First-principles data

Calculations on the Σ29 (520)[001] symmetric tilt grain boundary in fluorite CoSi2 with r2SCAN + Landauer transport (remark: this method missed its lab check on pure metals' clean boundaries) yield an AR of 2.18 fΩ m², a mean electron reflectivity of 63.4 % and an area-normalised Landauer conductance, G/A of 0.2909 ×10¹⁵ S/m².

Calculations on the bcc Mo(110) / 3.5 O atoms per nm² / bcc W(110) junction (listed from the bottom up, strained by up to 0.3%, close-packed rows parallel) with PBEsol + Landauer transport (remark: the same calculation in r2SCAN missed its lab check on sharp joins of pure metals; an idealized interface) yield an AR of 0.564 fΩ m², a mean electron reflection probability for incidence from the lower Mo of 45.7 %, a mean electron reflectivity seen from the upper W of 27.2 % and an area-normalised Landauer conductance, G/A of 0.6461 ×10¹⁵ S/m².

Calculations on the Σ27 (115)[1-10] symmetric tilt grain boundary in bcc Mo with LAK + Landauer transport (remark: the same calculation in r2SCAN missed its lab check) yield an AR of 0.861 fΩ m², a mean electron reflectivity of 50.6 % and an area-normalised Landauer conductance, G/A of 0.5883 ×10¹⁵ S/m².

Calculations on the (20-21)[1-210] symmetric tilt grain boundary in hcp Zr with PBEsol + Landauer transport (remark: the same calculation in r2SCAN missed its lab check) yield an AR of 1.92 fΩ m², a mean electron reflectivity of 50.0 % and an area-normalised Landauer conductance, G/A of 0.2608 ×10¹⁵ S/m².

Calculations on the asymmetric 38.8° grain boundary (-8 -11 10)/(16 -5 -2) (Σ95) in fcc Ir with r2SCAN + Landauer transport (remark: this method missed its lab check) yield an AR of 0.656 fΩ m², an average reflection probability R for electrons incident from the (8̄ 1̄1 10) grain of 54.9 %, an average reflection probability R for electrons incident from the (16 5̄ 2̄) grain of 57.8 % and an area-normalised Landauer conductance, G/A of 0.8591 ×10¹⁵ S/m².

With PBEsol + Landauer transport, we obtain for a melt-quenched MoO₃ interlayer about 4 Å thick between bcc Mo(110) electrodes (lowest-energy of 3 small samples, layers listed bottom to top, close-packed rows parallel) (remark: the same calculation in r2SCAN missed its lab check on sharp joins of pure metals; a learned potential made the glass; the film has reacted with the leads) an AR of 3.53 fΩ m², a mean electron reflectivity of 80.9 % and an area-normalised Landauer conductance, G/A of 0.2290 ×10¹⁵ S/m².

With PBEsol + Landauer transport, we obtain for the (22-43)[1-100] symmetric tilt grain boundary in hcp Ti (remark: the same calculation in r2SCAN missed its lab check; its magnetic state is unsure) an AR of 2.60 fΩ m², a mean electron reflectivity of 62.5 % and an area-normalised Landauer conductance, G/A of 0.2400 ×10¹⁵ S/m².

Calculations on the hcp Ru(0001) / 2.4 O atoms per nm² / CsCl-type NiAl(110) junction (bottom → top, 13:7 surface cells, ε_max = 1.1%, close-packed rows ∥) with PBEsol + Landauer transport (remark: the same calculation in r2SCAN missed its lab check on sharp joins of pure metals; an idealized interface; a lower structure may exist) yield an AR of 1.32 fΩ m², a mean electron reflection probability for incidence from the lower Ru of 71.7 %, a mean backscattering probability for electrons from the upper NiAl of 53.9 % and an area-normalised Landauer conductance, G/A of 0.4762 ×10¹⁵ S/m².

With r2SCAN + Landauer transport, we obtain for the hcp Ru(0001) / about 10 Å of melt-quenched TaN / fcc Cu(111) junction (mean of 3 small samples, listed from the bottom up, matched at 12:13 surface cells, strained by up to 1.4%, each crystal's close-packed rows turned from the last one's by 16°) (remark: this method missed its lab check on sharp joins of pure metals; a learned potential made the glass) an AR of 4.79 fΩ m².

Calculations on the Σ83 (119)[1-10] symmetric tilt grain boundary in rock-salt HfN with PBEsol + Landauer transport (remark: the same calculation in r2SCAN missed its lab check on pure metals' clean boundaries; may depend on the cell's size) yield an AR of 1.60 fΩ m², a mean electron reflectivity of 63.4 % and an area-normalised Landauer conductance, G/A of 0.3958 ×10¹⁵ S/m².

Calculations on the asymmetric 40.5° grain boundary (5 -14 3)/(-5 -13 6) (Σ23) in fcc Ag with LAK + Landauer transport (remark: the same calculation in r2SCAN missed its lab check) yield an AR of 0.185 fΩ m², a mean electron reflectivity of 13.9 % and an area-normalised Landauer conductance, G/A of 0.7517 ×10¹⁵ S/m².

With r2SCAN + Landauer transport, we obtain for the Σ51 (117)[1-10] symmetric tilt grain boundary in CsCl-type NiAl (remark: this method missed its lab check on pure metals' clean boundaries) an AR of 0.492 fΩ m², a mean electron reflectivity of 32.7 % and an area-normalised Landauer conductance, G/A of 0.6644 ×10¹⁵ S/m².

With PBEsol+SOC + Landauer transport, we obtain for the Ir-on-Al point defect in the 52.2° asymmetric (3 4̄ 0)//(2 1̄1 10) Σ75 grain boundary of IrAl (CsCl structure) (5.95 antisite defects per nm², lowest-energy structure found) (remark: the same calculation in r2SCAN missed its lab check on pure metals' clean boundaries; may not be converged) an AR of 8.60 fΩ m², an average reflection probability R for electrons incident from the (3 4̄ 0) grain of 72.3 %, an average reflection probability R for electrons incident from the (2 1̄1 10) grain of 72.7 % and an area-normalised Landauer conductance, G/A of 0.08427 ×10¹⁵ S/m².

Calculations on Al substituting for Cu at the asymmetric 37° grain boundary (-4 -3 5)/(-1 0 1) in θ-CuAl2 (3.47 antisite defects per nm², lowest-energy structure found) with PBEsol + Landauer transport (remark: the same calculation in r2SCAN missed its lab check on pure metals' clean boundaries) yield an AR of 0.534 fΩ m², a mean electron reflectivity of 35.1 % and an area-normalised Landauer conductance, G/A of 0.6561 ×10¹⁵ S/m².

With r2SCAN + Landauer transport, we obtain for the bcc W(110) / Si-terminated fluorite NiSi2(111) junction (stack given from the bottom upwards, 15:8 matched surface cells, coherency strain up to 2%, azimuthal misorientation 5° between successive crystals' close-packed rows) (remark: this method missed its lab check on sharp joins of pure metals; an idealized interface) an AR of 2.89 fΩ m², a mean electron reflection probability for incidence from the lower W of 73.0 %, a mean backscattering probability for electrons from the upper NiSi₂ of 58.2 % and an area-normalised Landauer conductance, G/A of 0.2268 ×10¹⁵ S/m².

Calculations on the (31-43) twin boundary in hcp Ru with LAK + Landauer transport (remark: the same calculation in r2SCAN missed its lab check) yield an AR of 0.604 fΩ m², a mean electron reflectivity of 49.3 % and an area-normalised Landauer conductance, G/A of 0.8166 ×10¹⁵ S/m².